Compound, Symmetry, System, Theory, Relative area of the {015} form in the equilibrium morphology [%]
trigonal Th2Y7C3N3F6, "P3m1, trigonal", face: (0 1 5), r2SCAN, 40